Calculated properties

1. amorphous In-Zn-O with In:Zn = 5:1, In atom (bonded to 5 O; 3.96 Å from the defect) at interstitial H (charge -1; as H on metal; nearest metals In at 1.7 Å, In at 2.5 Å, In at 3.1 Å, In at 3.3 Å and In at 3.4 Å): LAK on r2SCAN geometries (remark: such values missed their lab check, which had only other elements; a learned potential made the glass; usually not the lowest form at this charge; includes a lasting rearrangement of the glass) ¹¹⁵In NMR quadrupolar coupling parameter C_Q 267 MHz
2. amorphous In-Zn-O with In:Zn = 2:1, In atom (bonded to 5 O at 2.08 to 2.19 Å), defect-free, melt-quenched sample 3: LAK on r2SCAN geometries (remark: such values missed their lab check, which had only other elements; a learned potential made the glass) ¹¹⁵In NMR quadrupolar coupling parameter C_Q 127 MHz
3. amorphous In-Ga-O with In:Ga = 2:1, In atom (bonded to 5 O and 1 H; to 6 O without the defect; 2.21 Å from the defect) at an O vacancy holding one H (charge +1; as H on metal; the missing O was bonded to 2 In and 2 Ga; nearest metals Ga at 1.8 Å, In at 2.2 Å, Ga at 2.3 Å, In at 2.4 Å and Ga at 3.4 Å): HSE06 on r2SCAN geometries (remark: such values missed their lab check, which had only other elements; a learned potential made the glass; the structure isn't a minimum in HSE06) ¹¹⁵In NMR quadrupolar coupling parameter C_Q -196 MHz
4. am-In<sub>2</sub>O<sub>3</sub>, In atom (bonded to 6 O; 3.70 Å from the defect) at an O vacancy holding one H (charge +1; as H on metal; the missing O was bonded to 4 In; nearest metals In at 2.3 Å, In at 2.4 Å, In at 2.5 Å, In at 2.6 Å and In at 3.5 Å): r²SCAN (remark: such values missed their lab check, which had only other elements; a learned potential made the glass) ¹¹⁵In NMR quadrupolar coupling parameter C_Q -200 MHz, electric field gradient asymmetry parameter 0.43
5. amorphous In-Ga oxide (In:Ga = 3:1), In atom (bonded to 6 O; 3.34 Å from the defect) at interstitial H (charge -1; as a hydroxyl; nearest metals In at 2.5 Å, In at 2.6 Å, In at 2.8 Å, In at 3.0 Å and In at 3.3 Å): r²SCAN (remark: such values missed their lab check, which had only other elements; a learned potential made the glass; it may ionize in a larger cell; metals trap two of the electrons, and in HSE06 such forms are almost never as stable as charge +1) ¹¹⁵In NMR quadrupolar coupling parameter C_Q 116 MHz, electric field gradient asymmetry parameter 0.39